Calculated properties

We ran r2SCAN on the (010) surface plane of TiRh2 in No. 62 (8.2 Å thick) and found that its density of states within about 0.2 eV of the Fermi energy is 0.736 states/eV per atom.
We ran r2SCAN on the (311) surface plane of gamma′-trinickel aluminide (6.4 Å thick) and found that its density of states within about 0.2 eV of the Fermi energy is 0.737 states/eV per atom, its spin polarization near EF is -48.94 % and its highest spin magnetic moment among all atomic sites is 0.570 μB.
When a 2D sheet of tantalum(IV) telluride in No. 160 (3L) is calculated with r²SCAN+D3(BJ), the density of states within about 0.2 eV of the Fermi energy is 0.866 states/eV per atom.
When the (001) surface plane of Nb2B3 in No. 63 (9.3 Å thick) is calculated with HSE06, the density of states within about 0.2 eV of the Fermi energy is 0.230 states/eV per atom.
We ran HSE06 on the (010) surface plane of CsRbO2Cl in No. 8 (7.3 Å thick) (remark: doubtful: the cells may differ in a second way, such as a distortion that only some of them made, so their differences needn't come from the stated change) and found that its density of states within about 0.2 eV of the Fermi energy is 0.693 states/eV per atom.
We ran HSE06 on a thin (11-20)-oriented layer of Ba2AgSi (slab thickness of about 9 Å, indexed in the ordered cell, Ag atoms nearest the surface replaced with Zn) and found that its density of states within about 0.2 eV of the Fermi energy is 0.680 states/eV per atom.
We ran v2-sregTM on the (100) surface plane of Ti2In5 in No. 127 (9.9 Å thick) and found that its density of states within about 0.2 eV of the Fermi energy is 0.949 states/eV per atom.
When the (10-10) surface plane of YScIr in No. 189 (6.1 Å thick) is calculated with vdW-DF-C09, the density of states within about 0.2 eV of the Fermi energy is 1.190 states/eV per atom.
We ran vdW-DF3-opt2 on Pt3Pd2Zn4 in No. 164 and found that its density of states within about 0.2 eV of the Fermi energy is 0.275 states/eV per atom.
We ran r²SCAN+SOC on the (110) surface of HfTi2V2N5 in I4/mmm (8.5 Å film) and found that its density of states within about 0.2 eV of the Fermi energy is 0.516 states/eV per atom.
We ran PBEsol on the (11-20) surface of Be2Hf in P6/mmm (11.3 Å film) and found that its density of states within about 0.2 eV of the Fermi energy is 0.893 states/eV per atom.
When the (11-20) surface plane of Pd2NiAu in No. 166 (8.3 Å thick) is calculated with HSE12s, the density of states within about 0.2 eV of the Fermi energy is 0.249 states/eV per atom, the spin polarization near EF is -23.69 % and the highest spin magnetic moment among all atomic sites is 1.642 μB.
When VRuCoGa in No. 216 is calculated with WC, the density of states within about 0.2 eV of the Fermi energy is 0.886 states/eV per atom, the mean Fermi velocity ⟨vF⟩ is 1.791 10⁵ m/s, the spin polarization near EF is 84.59 % and the highest spin magnetic moment among all atomic sites is 0.678 μB.
When the (010) surface plane of Au6Ag2Ge in No. 65 (7.0 Å thick) is calculated with PBEsol, the density of states within about 0.2 eV of the Fermi energy is 0.380 states/eV per atom.
We ran PBEsol on the (100) surface plane of CrB-type NdPt (5.8 Å thick) and found that its density of states within about 0.2 eV of the Fermi energy is 2.932 states/eV per atom, its spin polarization near EF is 79.50 % and its highest spin magnetic moment among all atomic sites is 3.331 μB.
We ran HSE06 on the (110) surface plane of MnRhTe in No. 216 (8.6 Å thick) and found that its density of states within about 0.2 eV of the Fermi energy is 0.344 states/eV per atom, its spin polarization near EF is 47.83 % and its highest spin magnetic moment among all atomic sites is 4.373 μB.
We ran LDA on a (100) film of CaCu9Cd2 (about 8 Å thick) (remark: doubtful) and found that its density of states within about 0.2 eV of the Fermi energy is 0.338 states/eV per atom.
When the (11-20) surface plane of BaPdZnAl in No. 160 (10.9 Å thick) is calculated with LDA, the density of states within about 0.2 eV of the Fermi energy is 0.700 states/eV per atom.
We ran r2SCAN on the (010) surface of Pt7Cu4 in P-1 (13.8 Å film) and found that its density of states within about 0.2 eV of the Fermi energy is 0.937 states/eV per atom.
We ran HISS on the (100) surface plane of Ti4N3 in No. 139 (4.2 Å thick) and found that its density of states within about 0.2 eV of the Fermi energy is 0.294 states/eV per atom.
We ran r²SCAN+D3(BJ)-ATM on the (100) surface of Sc2Se in Pnma (7.2 Å film) and found that its density of states within about 0.2 eV of the Fermi energy is 0.962 states/eV per atom.
When the (001) surface of Fe5Co6Al in Immm (17.9 Å film) is calculated with r2SCAN, the density of states within about 0.2 eV of the Fermi energy is 0.316 states/eV per atom, the spin polarization near EF is -7.74 % and the highest spin magnetic moment among all atomic sites is 3.145 μB.
We ran rev-vdW-DF2 on the (110) surface plane of Mg4Rh5Zn in No. 123 (8.7 Å thick) and found that its density of states within about 0.2 eV of the Fermi energy is 0.848 states/eV per atom.
When the (100) surface plane of YCo2Ge2 in No. 139 (3.9 Å thick) is calculated with HSE06, the density of states within about 0.2 eV of the Fermi energy is 0.548 states/eV per atom.
We ran BEEF-vdW on the (10-10) surface plane of Zr2TiAl3 in No. 194 (9.3 Å thick) and found that its density of states within about 0.2 eV of the Fermi energy is 1.080 states/eV per atom.
We ran rev-vdW-DF2 on SrPd2ZnAl in No. 119 and found that its density of states within about 0.2 eV of the Fermi energy is 0.433 states/eV per atom.
We ran r²SCAN+SOC on the (110) surface plane of Sc2RuBi in No. 123 (6.9 Å thick) (remark: doubtful) and found that its density of states within about 0.2 eV of the Fermi energy is 0.737 states/eV per atom.
We ran HSE03 on ZrNi5B2 in No. 71 and found that its density of states within about 0.2 eV of the Fermi energy is 0.305 states/eV per atom.
We ran r2SCAN on the (110) surface plane of SrZnSn2 in No. 11 (9.8 Å thick) (remark: doubtful: the cells may differ in a second way, such as a distortion that only some of them made, so their differences needn't come from the stated change) and found that its density of states within about 0.2 eV of the Fermi energy is 0.334 states/eV per atom.
When the (110) surface of PtZnIn in F-43m (8.7 Å film) is calculated with r²SCAN+SOC (remark: doubtful: the k-mesh, or the interpolation on it, may be too coarse), the density of states within about 0.2 eV of the Fermi energy is 0.434 states/eV per atom.
When the (110) surface plane of WMo2Cr in No. 99 (6.5 Å thick) is calculated with HSE06, the density of states within about 0.2 eV of the Fermi energy is 0.561 states/eV per atom.
When the (10-10) surface plane of HfCuZn in No. 189 (11.7 Å thick) is calculated with PBEsol, the density of states within about 0.2 eV of the Fermi energy is 0.834 states/eV per atom.